Simulation summary

[GGA-PBEsol] SnSe in P-6m2: elastic Debye temperature = 169.2 K [experiment: SnSe (orthorhombic distorted rock salt, Pnma): Debye temperature 188 K (300 K)]
[GGA-PBEsol] SnSeTe in I212121, on the lattice of GeSeTe (remark: doubtful: it relaxed to a cell whose proportions differ from the given one's by over 8%): calculated band gap = 0.00 eV